Computed values

1. KCuH2 (C2/m), (110) surface, 12.5 Å film: HISS (remark: doubtful: it includes the strain energy of another functional's geometry) surface energy 0.37 J m⁻²
2. tetragonal Zr<sub>2</sub>RuZn (P4/mmm), (110) face, 11.5 Å thin film: HISS (remark: doubtful: it includes the strain energy of another functional's geometry) surface energy 2.01 J m⁻²
3. FeAsTe (P21/c), (110) surface, 8.2 Å film: r²SCAN surface energy 1.15 J m⁻²
4. Ti6N2O (P-31m), (10-10) surface, 4.5 Å film: SevenNet-l3i5 (machine-learned potential) surface energy 1.76 J m⁻²
5. Rh2O3 (Pbcn), (010) surface, 10.3 Å film: PET-OMat-S (machine-learned potential) surface energy 1.45 J m⁻²
6. Mn3Ga2Al2 (C2/m), (100) surface, 12.1 Å film: SevenNet-l3i5 (machine-learned potential) surface energy 1.10 J m⁻²
7. orthorhombic Nb<sub>3</sub>MoRu<sub>2</sub> (Cmmm), (100) face, 8.9 Å thin film: r²SCAN-L (remark: doubtful: it includes the strain energy of another functional's geometry) surface energy 2.38 J m⁻²
8. hexagonal MgCdZnSe<sub>3</sub> (P6<sub>3</sub>mc), (10-10) face, 3.6 Å thin film: r²SCAN+D3(BJ) surface energy 0.42 J m⁻²
9. monoclinic AuAsTe<sub>4</sub> (C2/m), (010) face, 8.4 Å thin film: PET-OMat-S (machine-learned potential) surface energy 0.24 J m⁻²
10. monoclinic SrPt<sub>2</sub>InSb (P2<sub>1</sub>/m), (010) face, 9.0 Å thin film: PET-OMat-S (machine-learned potential) surface energy 0.62 J m⁻²
11. tetragonal Ag<sub>3</sub>Cu<sub>2</sub> (P4/nmm), (101) face, 11.2 Å thin film: HSE06 (remark: doubtful: it includes the strain energy of another functional's geometry) surface energy 1.03 J m⁻²
12. monoclinic CsTiTe<sub>2</sub> (C2/c), (001) face, 11.8 Å thin film: HSE06 surface energy 0.44 J m⁻²